First-principles data

Task: estimate the r2SCAN with HSE06's shift result for amorphous Sn0.09As0.15Te0.07Se0.69 (remark: a learned potential made the glass; this method failed a lab check: Tauc gap, between like materials).
Answer: computed optical gap E_opt from Tauc extrapolation 1.247 eV

Q: What does r2SCAN with HSE06's shift give for amorphous Ge0.18Te0.58Se0.24 (remark: a learned potential made the glass; this method failed a lab check: Tauc gap, between like materials)?
A: The computed optical gap E_opt from Tauc extrapolation is 0.852 eV.

Task: estimate the r2SCAN with HSE06's shift result for amorphous Ge0.3Se0.35S0.35 (remark: a learned potential made the glass; this method failed a lab check: Tauc gap, between like materials).
Answer: computed optical gap E_opt from Tauc extrapolation 1.898 eV

Q: What does r2SCAN with HSE06's shift give for amorphous Hf0.67Si0.27Al0.06O1.97 (remark: a learned potential made the glass)?
A: The computed optical gap E_opt from Tauc extrapolation is 5.684 eV and the RI at 633 nm is 1.929.

Task: estimate the r2SCAN with HSE06's shift result for amorphous Y0.94Si0.06O1.53 (remark: a learned potential made the glass).
Answer: computed optical gap E_opt from Tauc extrapolation 5.186 eV and RI at 633 nm 1.966

Task: estimate the r2SCAN with HSE06's shift result for amorphous Bi0.67W0.33O1.995 (remark: a learned potential made the glass).
Answer: computed optical gap E_opt from Tauc extrapolation 3.486 eV and RI at 633 nm 2.139

Task: estimate the r2SCAN with HSE06's shift result for amorphous As44Se56 (remark: a learned potential made the glass; this method failed a lab check: Tauc gap, between like materials).
Answer: computed optical gap E_opt from Tauc extrapolation 1.548 eV

Q: What does r2SCAN with HSE06's shift give for amorphous Ge0.17Te0.45Se0.38 (remark: a learned potential made the glass; this method failed a lab check: Tauc gap, between like materials)?
A: The computed optical gap E_opt from Tauc extrapolation is 0.882 eV.

Q: What does r2SCAN with HSE06's shift give for amorphous Si58Sr19B18Al5 oxide (remark: a learned potential made the glass)?
A: The computed optical gap E_opt from Tauc extrapolation is 6.834 eV and the RI at 633 nm is 1.546.

Q: What does r2SCAN with HSE06's shift give for amorphous Si0.17Te0.67Se0.16 (remark: a learned potential made the glass; this method failed a lab check: Tauc gap, between like materials)?
A: The computed optical gap E_opt from Tauc extrapolation is 0.739 eV.

Task: estimate the r2SCAN with HSE06's shift result for amorphous HfScOxNy (Hf:Sc = 91:9, O:N = 56:44) (remark: a learned potential made the glass).
Answer: computed optical gap E_opt from Tauc extrapolation 3.380 eV and RI at 633 nm 2.445

Task: estimate the r2SCAN with HSE06's shift result for amorphous As0.33Se0.67 (remark: a learned potential made the glass; this method failed a lab check: Tauc gap, between like materials).
Answer: computed optical gap E_opt from Tauc extrapolation 1.628 eV